DFT results

Al2GeSe in I-42d; EV93; effective mass of electrons 0.40 m_e
BiSbOS2 in P4/nmm; r2SCAN+D3(BJ); effective mass of electrons 0.11 m_e
ScLiSe2 in P-3m1; TASK; effective mass of electrons 0.74 m_e
ordered GaP0.4As0.6 in C2; r2SCAN; effective mass of electrons 0.08 m_e
Zn2SeCl2 in P-3m1; PBEsol+D3; effective mass of electrons 0.26 m_e
CsRbAu2Te2Se4 in C2; r2SCAN; effective mass of electrons 0.42 m_e
ZnCdCaTe2Se in C2; r2SCAN; effective mass of electrons 0.17 m_e
AgSc5Se8 in F-43m; r2SCAN+D3(BJ)-ATM; effective mass of electrons 0.63 m_e
MgCu2SiSeSTe2 in Cm; HSE12+SOC; effective mass of electrons 0.23 m_e
SnBaSeO6 in P312; PBEsol; effective mass of electrons 0.51 m_e
Zn2CaPI3 in Pm; r2SCAN (remark: doubtful); effective mass of electrons 0.44 m_e
RbCsAg3AuAs2 in Cm; r2SCAN; effective mass of electrons 0.41 m_e
Rb2CsAt3 in P-3m1; MS0; effective mass of electrons 0.31 m_e
Al3PAsSb in P3m1; PBEsol; effective mass of electrons 0.33 m_e
Al5As3Se3 in Pmm2; r2SCAN (remark: doubtful); effective mass of electrons 0.34 m_e
Cs2CdZnP2 in P-6m2; PBEsol; effective mass of electrons 0.08 m_e
Zn2BeS2Se in I-4m2; r2SCAN; effective mass of electrons 0.21 m_e
KSbS2 in P-3m1; WC; effective mass of electrons 0.22 m_e
BeMg3S4 in P-43m; LDA; effective mass of electrons 0.42 m_e
PdSrO3 in C2/m; PBEsol (remark: doubtful); effective mass of electrons 1.33 m_e
AgLiTeBr6 in R3; TASK (remark: doubtful); effective mass of electrons 3.47 m_e
Cd3HgS2Se2 in Pmm2; mBEEF; effective mass of electrons 0.10 m_e
Na3In3Se2S4 in C2/m; PBEsol; effective mass of electrons 0.16 m_e
Mo3S2SeTe3 in Cm; r2SCAN+rVV10; effective mass of electrons 0.59 m_e